First-principles data

## thallium silver telluride TlAgTe<sub>3</sub> (space group C2/c)
r2SCAN with the gap of HSE06, with independent particles results
film's extinction coefficient k at 365 nm: 2.48
film's refractive index n at 365 nm: 2.73

## Sc<sub>3</sub>Te<sub>3</sub>Se (space group I4<sub>1</sub>32)
r2SCAN, with independent particles results
film's extinction coefficient k at 365 nm: 1.49
film's refractive index n at 365 nm: 2.87

## Sr2TaN3 (space group C2/c)
r2SCAN with the gap of HSE06, with independent particles results
film's extinction coefficient k at 365 nm: 0.02
film's refractive index n at 365 nm: 2.80

## TiNb2C2 (space group C2/c)
r2SCAN, with independent particles results
film's extinction coefficient k at 365 nm: 2.22
film's refractive index n at 365 nm: 2.93